Formula & Space group & Method & Wavelength of the reflectance dip [nm] & Minimum reflectance of the dip [%] \\
\hline
Pt6 Sc5 Zr1 & #71 & DFT (r2SCAN) & 450 & 14 \\
Pd5 Sb1 Sc6 & #65 & DFT (r2SCAN) & 450 & 28 \\
Mg1 Se2 Y1 & #160 & DFT (r2SCAN) & 450 & 20 \\
ScMgAgAl & F-43m & DFT (r2SCAN) & 470 & 38 \\
Ag2 Al7 Ca1 Sr2 & #166 & DFT (r2SCAN) & 400 & 54 \\
Fr2 I6 V1 & #166 & r²SCAN+U+rVV10 & 400 & 10 \\
Au3 Ga6 La2 & #189 & DFT (r2SCAN) & 500 & 49 \\
Pd1 Rh4 Sc5 & #123 & DFT (r2SCAN) & 440 & 27 \\
Au2 Ga2 Mg1 Y1 & #164 & DFT (r2SCAN) & 560 & 38 \\
Ca3 In4 Pd4 & #71 & DFT (r2SCAN) & 440 & 44 \\
As1 Ba2 P1 Si1 & #59 & r²SCAN+rVV10 & 560 & 28 \\
Ca1 Ga4 Sc2 & #71 & DFT (r2SCAN) & 410 & 39 \\
In2 Mg1 Ni2 & #11 & DFT (r2SCAN) & 630 & 43 \\
Ca1 La4 Se5 & #87 & r²SCAN+rVV10 & 420 & 8 \\
Rh5 Ti6 W1 & #65 & DFT (r2SCAN) & 400 & 49 \\
Au2 Mg1 Zr2 & #127 & DFT (r2SCAN) & 520 & 51 \\
Co7Ni9 & Pm-3m & DFT (r2SCAN) & 620 & 58 \\
CaYAg4 & Cmmm & DFT (r2SCAN) & 630 & 45 \\
Mo1 Nb1 Ta1 Ti1 & #44 & DFT (r2SCAN) & 400 & 51 \\
Ir1 La3 Mg3 Pt2 & #189 & DFT (r2SCAN) & 460 & 41 \\
W2Be17 & R-3m & DFT (r2SCAN) & 390 & 41 \\
Ru5 Si3 & #55 & DFT (r2SCAN) & 560 & 53 \\
LaAg2GaAl & P4/nmm & DFT (r2SCAN) & 400 & 35 \\
NH4AgBr3 & P-4m2 & DFT (r2SCAN) & 450 & 0.0 \\
Ge3 Mg4 Si1 Sr2 & #115 & DFT (r2SCAN) & 700 & 30 \\
Ir2 Th1 & #227 & DFT (r2SCAN) & 660 & 56 \\
Al2 Au2 Tb1 & #129 & DFT (r2SCAN) & 410 & 39 \\
Co1 Si1 Zn2 & #194 & DFT (r2SCAN) & 420 & 43 \\
Cu4 Ga1 Ge1 & #74 & DFT (r2SCAN) & 500 & 57 \\
La3 N2 & #164 & r²SCAN+rVV10 & 540 & 20 \\
C2 In1 Sb1 Ti4 & #187 & DFT (r2SCAN) & 420 & 38 \\
Cu3 Mn1 Na1 S4 & #215 & DFT (r2SCAN) & 600 & 13 \\